Simulation summary

Q: What does HSE06 give for the arsenic vacancy near the interface between Al2O3 and Ga-terminated GaAs(001) (1.7 Å into the GaAs from interface 1, its upper cation-terminated (001) face against Al2O3) (remark: one site in one model; a metastable level; the defect moves or rebonds away from this site; includes a wider rearrangement of the stack; this method missed its lab check)?
A: The E_t − E_v (0/-1), GaAs is 0.91 eV.